a free-standing (001) film of 8 cation layers cut from tetragonal (P42/nmc) Hf0.5Zr0.5O2, indexed on a 3.6 × 3.6 × 5.2 Å cell, Hf and Zr in alternate planes, with 2 × (O replaced by 2 F) on each face per 26 Å² cell / r²SCAN+rVV10 (remark: not checked against measurements; it may have no barrier to the lower form; only metastable) / average bond length in cation layer 7 from the surface with the higher vacuum level 2.154 Å / average bond length in cation layer 8 from the surface with the higher vacuum level 2.084 Å